Calculated properties

m-O₂Zr, N_O-La_Zr associate, charge +1, spin 1/2, on the O site with 3 Zr at a mean 2.09 Å, about C1 symmetry, nucleus: Zr with 6 O at 2.06 to 2.29 Å and 1 N at 2.31 Å, 2.31 Å from the atom with the most spin by r2SCAN on HSE06 geometries -> quadrupole coupling eQVzz/h of ⁹¹Zr 35.1 MHz, net spin on the atom (in its Voronoi cell) -0.009 electrons
HfZrO4 [Pc], La on Zr's site next to interstitial H, polar orthorhombic phase, Hf and Zr in alternate (001) planes, charge -1, spin 1/2, about C1 symmetry, nucleus: Zr with 7 O at 2.12 to 2.38 Å and 1 H at 2.43 Å, with the most spin by DD-PBE0 on HSE06 geometries (remark: not checked against measurements; this charge is never the stable one) -> quadrupole coupling eQVzz/h of ⁹¹Zr -18.0 MHz